DFT results

bare, unpassivated (-111) surface of the monoclinic polymorph of ZrO2, Si atom (bonded to H and 3 N, and to O of the surface) of intact adsorbed SiH(NMe2)3, θ = 0.75 nm⁻² | r²SCAN ΔSCF on r²SCAN+rVV10 geometries (remark: its lab check passed, but had no case like this) | BE(Si 2p3/2) relative to E_vac of the surface prior to adsorption (single-line experimental calibration): 105.94 eV
pristine Si0.5Ge0.5(100) with buckled dimers in a p(2×2) arrangement, surface Si atom (bonded to Si and 2 Ge, and to Cl and Ti of the adsorbate; 0.7 Å below the adsorbate-free surface's top heavy atom) beside reacted TiCl4 (split into Cl3Ti (on Ge and Si) and Cl (on Si)), θ = 0.82 nm⁻² | r²SCAN ΔSCF on r²SCAN+rVV10 geometries (remark: its lab check passed, but had no case like this; one random arrangement of the alloy; other products may be lower) | BE(Si 2p3/2) relative to E_vac of the surface prior to adsorption (single-line experimental calibration): 105.06 eV | Si 2p3/2 core-level shift with respect to the substrate line: 0.85 eV | Si 2p3/2 CLS in the initial-state approximation, relative to the substrate peak: 0.77 eV | final-state (screening) contribution to the Si 2p3/2 binding energy shift from the substrate line: 0.08 eV
chlorinated α-Al2O3(0001), with 5.1 terminal Cl and 5.1 bridging OH per nm², Si atom (in C4H12NSi; bonded to 2 H and N, and to 3 O of the surface) of the adsorbed product of the step O-H* + SiH2(NEt2)2 → O-SiH2(NEt2)* + HNEt2, θ = 0.73 nm⁻² | HSE06 ΔSCF on r²SCAN+rVV10 geometries (remark: its lab check passed, but had no case like this; the product may have lower forms) | BE(Si 2p3/2) relative to E_vac of the surface prior to adsorption (single-line experimental calibration): 108.69 eV
bare 4H-SiC(11-20), Si atom (in Cl3Si; bonded to 3 Cl, and to C of the surface) of reacted SiCl4 (split into Cl3Si (on C and Si) and Cl (on Si)), θ = 0.93 nm⁻² | PBEsol ΔSCF on r²SCAN+rVV10 geometries (remark: its lab check passed, but had no case like this; other products may be lower; less sure, as electrons probably drifted into a level that the hole pulls down) | BE(Si 2p3/2) relative to E_vac of the surface prior to adsorption (single-line experimental calibration): 108.44 eV | Si 2p3/2 core-level shift with respect to the substrate line: 2.87 eV
dimerized Si(100) (2×1) with a monolayer of F, one on each dimer atom, Si atom (in H2ISi; bonded to 2 H and I, and to F of the surface) of reacted SiH2I2 (split into FH2ISi (with F from the slab, with no bond to the surface) and I (on Si)), θ = 0.85 nm⁻² | r²SCAN ΔSCF on r²SCAN+rVV10 geometries (remark: its lab check passed, but had no case like this; other products may be lower) | BE(Si 2p3/2) relative to E_vac of the surface prior to adsorption (single-line experimental calibration): 107.94 eV | Si 2p3/2 core-level shift with respect to the substrate line: 2.40 eV | Si 2p3/2 CLS in the initial-state approximation, relative to the substrate peak: 0.48 eV | final-state (screening) contribution to the Si 2p3/2 binding energy shift from the substrate line: 1.92 eV
clean β-Si3N4(0001) slab, surface Si atom (bonded to 3 N, and to O of the adsorbate; 0.2 Å below the adsorbate-free surface's top heavy atom) beside intact adsorbed Ti(OiPr)4, θ = 0.67 nm⁻² | HSE06 ΔSCF on r²SCAN+rVV10 geometries (remark: its lab check passed, but had no case like this; the surface is metastable, as it has a lower form) | BE(Si 2p3/2) relative to E_vac of the surface prior to adsorption (single-line experimental calibration): 107.12 eV | Si 2p3/2 core-level shift with respect to the substrate line: 0.31 eV
aminated monoclinic HfO2(001), with 3.8 bridging NH2 and 3.8 bridging OH per nm², Si atom (bonded to 4 F, and to O of the surface) of intact adsorbed SiF4, coverage 0.95 per nm² | PBEsol ΔSCF on r²SCAN+rVV10 geometries (remark: its lab check passed, but had no case like this; the surface is metastable, as it has a lower form) | BE(Si 2p3/2) relative to E_vac of the surface prior to adsorption (single-line experimental calibration): 107.77 eV
bare Mo(110) slab, Si atom (in SiH; bonded to H, and to 4 Mo of the surface) of reacted SiH3 (split into SiH (on Mo) and 2 × H (on Mo)), θ = 0.89 nm⁻² | r²SCAN ΔSCF on r²SCAN+rVV10 geometries (remark: its lab check passed, but had no case like this; other products may be lower) | EB(Si 2p3/2) (EF = 0, calibrated to one experimental line): 98.54 eV
bare h-La2O3(0001), Si atom (in Cl3Si; bonded to 3 Cl, and to O of the surface) of reacted SiCl4 (split into Cl3Si (on La and O) and Cl (on La)), θ = 0.83 nm⁻² | PBEsol ΔSCF on r²SCAN+rVV10 geometries (remark: its lab check passed, but had no case like this; other products may be lower; a little less sure, as it converged slowly) | BE(Si 2p3/2) relative to E_vac of the surface prior to adsorption (single-line experimental calibration): 107.94 eV
bare Cu(111) slab, Si atom (bonded to 3 F, and to Cu of the surface) of intact adsorbed SiF3, θ = 1.14 nm⁻² | PBEsol ΔSCF on r²SCAN+rVV10 geometries (remark: its lab check passed, but had no case like this) | EB(Si 2p3/2) (EF = 0, calibrated to one experimental line): 101.62 eV
bare NiSi(010), in the setting Pnma, whose b is the shortest axis, surface Si atom (bonded to 4 Ni and Si, and to O of the adsorbate; 0.1 Å above the adsorbate-free surface's top heavy atom; one of 3 alike) beside intact adsorbed Ti(OMe)4, coverage 0.89 per nm² | r²SCAN ΔSCF on r²SCAN+rVV10 geometries (remark: its lab check passed, but had no case like this; the thin slab distorts; the surface is metastable, as it has a lower form; partly dissociated, with a bond stretched by over 18%) | EB(Si 2p3/2) (EF = 0, calibrated to one experimental line): 100.03 eV | Si 2p3/2 core-level shift with respect to the substrate line: 0.46 eV | Si 2p3/2 CLS in the initial-state approximation, relative to the substrate peak: 0.28 eV | final-state (screening) contribution to the Si 2p3/2 binding energy shift from the substrate line: 0.18 eV
a-InGaZnO4 with OH coverage of 6.9 nm⁻², Si atom (bonded to 2 H and 2 N, and to O of the surface) of intact adsorbed SiH2(NEt2)2, θ = 0.43 nm⁻² | HSE06 ΔSCF on r²SCAN+rVV10 geometries (remark: its lab check passed, but had no case like this; one small patch, and a learned potential made the glass; the surface is metastable, as it has a lower form; at best metastable, as a reacted form is lower; a bond of the surface opens) | BE(Si 2p3/2) relative to E_vac of the surface prior to adsorption (single-line experimental calibration): 105.38 eV
wurtzite ZnO(10-10) fluorinated to 11.9 F/nm², Si atom (bonded to 2 N and 2 C) of intact adsorbed SiMe2(NMe2)2, θ = 0.75 nm⁻² | r²SCAN ΔSCF on r²SCAN+rVV10 geometries (remark: its lab check passed, but had no case like this; the surface is metastable, as it has a lower form; a bond of the surface opens) | BE(Si 2p3/2) relative to E_vac of the surface prior to adsorption (single-line experimental calibration): 107.70 eV